DFT results

Sc3HfCu8 (space group R3m)
functional: r2SCAN
density: 7.725 g/cm³
mean distance to the nearest neighbour: 2.596 Å
lattice constant a: 4.989 Å
lattice constant c: 24.59 Å
mean distance from the Cu site to its 6 nearest neighbours: 2.499 Å